| Crystal | Space group | Theory | Theoretical band gap [eV] |
|---|---|---|---|
| ScAlO3 (scandium orthoaluminate) | C2/m | r²SCAN+rVV10 | 4.8 |